r2SCAN+rVV10 gives the (10-1) surface of K3BS3 (P21/c) (ending in K over KS, from the bulk band edges) an ionization potential of 3.41 eV.